Computed values

Crystal, Symmetry, Theory, Calculated band-gap energy [eV]
ZrTaC2, "P4/mmm, tetragonal", PBEsol, 0.0